Simulation summary

At the GGA-PBEsol level, a neutral Ge-on-Al antisite in Co2Al2Ge (space group P-3m1) (30-atom cell) shows an average DOS within approximately ±0.4 eV of the Fermi level of 0.569 states/eV per atom. At the r2SCAN meta-GGA level, the (10-11) face of rhombohedral NiFe₄ (space group R-3m, No. 166) (6.3 Å film) shows an average DOS within approximately ±0.2 eV of the Fermi level of 0.854 states/eV per atom, a spin polarization near E_F of -64.52 % and a largest atomic spin magnetic moment of 3.143 Bohr magnetons.